DFT results

crystal  space group  system  theory  remark  ΔE_sub [eV]
antiperovskite AlY3C  -  B atom occupying a C lattice site (B_C), 1/8 substitution  HSE06 hybrid DFT  doubtful: it includes the strain energy of another functional's geometry  1.8
chalcopyrite copper indium sulfide  I-42d  vanadium atom occupying an In lattice site, 1/8 substitution  r2SCAN meta-GGA  -  -0.6
ScHfPd6  P4/mmm  Au substituting for Pd (next to 4 Hf and 8 Pd), 1 in 24  r2SCAN+rVV10  doubtful  0.2
monoclinic ordered Zr0.5Ti0.5Te2  P2/m  Ca atom occupying a Ti lattice site (Ca_Ti), 1/4 substitution  r2SCAN meta-GGA  doubtful: it includes the strain energy of another functional's geometry  -0.3
tetragonal Al2ZnNi3  P4/mmm  Cu atom occupying an Al lattice site (Cu_Al), 1/8 substitution  PET-OMat-S (machine-learned potential)  -  1.2
trigonal AlCo2Si2  P-3m1  Cr atom occupying an Al lattice site (Cr_Al), 1/6 substitution  r2SCAN meta-GGA  -  1.6
rhombohedral Ga4IrRu2Sr  R-3m  Pt atom occupying an Ir lattice site (Pt_Ir), 1/4 substitution  r2SCAN+rVV10+SOC  doubtful: it includes the strain energy of another functional's geometry  -0.4
monoclinic NiRh2LaB  P2/m  Co atom occupying a Ni lattice site (Co_Ni), 1/6 substitution  WC  doubtful: it includes the strain energy of another functional's geometry  0.3
Pb7S2Se5  C2/m  I substituting for S, 1 in 6  GGA-PBEsol  -  0.4
tetragonal silver gallium telluride  P-4m2  Mg atom occupying an Ag lattice site (Mg_Ag), 1/8 substitution  PET-MAD-S 1.6 (machine-learned potential)  -  -1.3
L12 Ir3Ta  Pm-3m  Rh atom occupying an Ir lattice site (Rh_Ir), 1/24 substitution  MS-PBEl  doubtful: it includes the strain energy of another functional's geometry  0.0
orthorhombic Pt2Nb  Immm  Pb atom occupying a Pt lattice site (Pb_Pt), 1/18 substitution  HSE06 hybrid DFT  -  2.1
orthorhombic AlIn3P2As2  Cmm2  Sn atom occupying an As lattice site (Sn_As), 1/8 substitution  PET-MAD-S 1.6 (machine-learned potential)  -  1.9
orthorhombic AlIn3AsSb3  Pmm2  Cd atom occupying an Al lattice site (Cd_Al), 1/4 substitution  GGA-PBEsol  doubtful  0.4
orthorhombic NiHfP  Pnma  vanadium atom occupying a Hf lattice site, 1/8 substitution  N12  doubtful: it includes the strain energy of another functional's geometry  1.1
orthorhombic germanium(IV) sulfide  Fdd2  Mg atom occupying a Ge lattice site (Mg_Ge) (site 1 of 2), 1/12 substitution  GGA-PBEsol  -  0.9
orthorhombic Zn3AuBa2  Fmmm  Cu atom occupying an Au lattice site (Cu_Au), 1/4 substitution  r2SCAN+SOC  -  1.5
hexagonal β-CuCNS  -  In atom occupying a Cu lattice site (In_Cu), 1/18 substitution  GAM  doubtful: it includes the strain energy of another functional's geometry  0.5
hexagonal RhLa2Si3  P6/mmm  Al atom occupying a Si lattice site (Al_Si), 1/12 substitution  optB88-vdW  doubtful: it includes the strain energy of another functional's geometry  0.4
tetragonal Ni2LiP2  I4/mmm  Cd atom occupying a Li lattice site (Cd_Li), 1/5 substitution  optB86b-vdW  doubtful: it includes the strain energy of another functional's geometry  1.7
MoSi2-type Ti2Pd  I4/mmm  Mo substituting for Ti, 1 in 18  MACE-MPA-0 (machine-learned potential)  -  1.0
cubic PdPtZr6  Pm-3  Na atom occupying a Zr lattice site (Na_Zr), 1/24 substitution  GGA-PBEsol  -  2.4
CsKPdH4  I-4m2  Sr substituting for Cs, 1 in 4  MS1  doubtful: it includes the strain energy of another functional's geometry  -0.5
cubic zirconium vanadate  Pa-3  Ga atom occupying a Zr lattice site (Ga_Zr), 1/4 substitution  r2SCAN meta-GGA  -  7.9
monoclinic CrCoCu2O4  C2/m  F atom occupying an O lattice site (F_O) (next to 3 Co and 1 Cu), 1/16 substitution  r2SCAN meta-GGA  doubtful  1.7
A15 PtNb3  -  W atom occupying a Pt lattice site (W_Pt), 1/8 substitution  BEEF-vdW  doubtful: it includes the strain energy of another functional's geometry  1.0
CdZn7S8  Pm  Hg substituting for Zn (site 4 of 7), 1 in 14  GGA-PBEsol  -  1.4
rhombohedral Co3CrTa2  R-3m  Ni atom occupying a Co lattice site (Ni_Co), 1/12 substitution  r2SCAN meta-GGA  -  -0.1
CaZrSi2O7  C2  B substituting for Si, 1 in 6  HSE06 hybrid DFT  -  4.4
triclinic Zn3PtCa3  P-1  Fe atom occupying a Pt lattice site (Fe_Pt), 1/4 substitution  PET-OMat-S (machine-learned potential)  -  2.9
tetragonal Ni3Pt2  I4/mmm  Ga atom occupying a Pt lattice site (Ga_Pt), 1/10 substitution  HSE06 hybrid DFT  doubtful: the cells may be in different spin or electronic states, so their differences needn't come from the stated change  -2.0
Zr2VSe6  -  Br substituting for Se in a sheet, 1 in 24  r2SCAN meta-GGA  doubtful: it includes the strain energy of another functional's geometry  -1.1